First-principles data

Q: What does LAK give for MgTiPd14 in P4/mmm?
A: The average DOS within approximately ±0.4 eV of the Fermi level is 0.936 states/eV per atom.

Q: What does HISS give for the (10-11) surface of Fe2Sb3 in R-3c (5.2 Å film)?
A: The average DOS within approximately ±0.2 eV of the Fermi level is 0.243 states/eV per atom, the spin polarization near the Fermi level is 56.94 % and the largest local magnetic moment (spin contribution) is 3.057 Bohr magnetons.

Q: What does HSE06 give for the (101) facet of Ag2ScY3 in P4/mmm (13.6 Å thick film)?
A: The average DOS within approximately ±0.2 eV of the Fermi level is 0.738 states/eV per atom.

Task: estimate the LDA result for Cu4Pd2Co8NiPt in I4/mmm.
Answer: average DOS within approximately ±0.4 eV of the Fermi level 1.216 states/eV per atom, spin polarization near the Fermi level -63.14 %, largest local magnetic moment (spin contribution) 1.640 Bohr magnetons and Cu2PdCo4Ni–Cu2PdCo4Pt mixing energy (P4/mmm endmembers as reference) 0.853 meV/atom

Q: What does PBEsol give for Sr2Cu3O5 in Cmmm?
A: The average DOS within approximately ±0.4 eV of the Fermi level is 0.266 states/eV per atom.

Q: What does HSE06 give for Y substituting for Ca in Sr2CaCu2 in P4/mbm (1 in 6)?
A: The average DOS within approximately ±0.4 eV of the Fermi level is 0.567 states/eV per atom.

Task: estimate the HSE06 result for Nb2CN in Cmc21.
Answer: calculated energy band gap 0.00 eV

Q: What does r²SCAN give for the O(N) defect (next to 6 Ti) in AlV2Ti2N3 in P63/mmc (5.56% O-doped)?
A: The average DOS within approximately ±0.4 eV of the Fermi level is 0.532 states/eV per atom.